Calculated properties

InMo2N3 (space group R3m) by DFT-r2SCAN -> net magnetization 0.00 μB/atom
Ag2ScSbO5 (space group I4/mmm) by r2SCAN+rVV10 -> net magnetization 0.00 μB/atom
ThMn2Ga2 (space group I4/mmm) by DFT-r2SCAN -> net magnetization 0.00 μB/atom
Nb2VTeSe8 (space group P21/m) by r2SCAN+D4 -> net magnetization 0.00 μB/atom
ordered Ge0.5Si0.5Se2 (space group P2221) by r2SCAN+rVV10 -> net magnetization 0.00 μB/atom
Li4CoFeS4 (space group P1) by DFT-r2SCAN -> net magnetization 0.10 μB/atom
SrMn2PtTe6 (space group P1) by DFT-r2SCAN -> net magnetization 0.00 μB/atom
TiSbTe4 (space group P2/c) by r2SCAN+rVV10 -> net magnetization 0.00 μB/atom
Tl2Mn2(SO4)3 (space group P213) by r2SCAN+U+rVV10 (remark: the magnetic order is undecided) -> net magnetization 0.00 μB/atom
Y2Cu2MgS5 (space group C2/m) by r2SCAN+rVV10 -> net magnetization 0.00 μB/atom
Mg2Ga2O5 (space group P-3m1) by DFT-r2SCAN -> net magnetization 0.00 μB/atom
Sn2IrO6 (space group Pnnm) by r2SCAN+rVV10 (remark: the magnetic order is undecided) -> net magnetization 0.11 μB/atom
InF3 (space group R-3c) by DFT-r2SCAN -> net magnetization 0.00 μB/atom
ZnBe2Si3N6 (space group C222) by DFT-r2SCAN -> net magnetization 0.00 μB/atom
LaCoHf2N4 (space group Immm) by DFT-r2SCAN -> net magnetization 0.00 μB/atom
Si2Sb3 (space group C2/c) by r2SCAN+rVV10 -> net magnetization 0.00 μB/atom
CrSn2O6 (space group Pbcn) by r2SCAN+U+rVV10 (remark: the magnetic order is undecided) -> net magnetization 0.22 μB/atom
Cu3ScO3 (space group P2) by DFT-r2SCAN -> net magnetization 0.00 μB/atom
CsCuFe2Se4 (space group Pma2) by DFT-r2SCAN -> net magnetization 0.00 μB/atom
Tl5Gd3O12 (space group R-3) by DFT-r2SCAN (remark: the magnetic order is undecided) -> net magnetization 0.00 μB/atom
Zr2SiSe6 (space group Pm) by r2SCAN+rVV10 -> net magnetization 0.00 μB/atom
Sn2VO4 (space group P42/mbc) by DFT-r2SCAN -> net magnetization 0.00 μB/atom
Cu12Mo3O16(SO4)5 (space group Pm) by r2SCAN+U (remark: the magnetic order is undecided) -> net magnetization 0.00 μB/atom
TiMoSi2 (space group Pbam) by DFT-r2SCAN -> net magnetization 0.00 μB/atom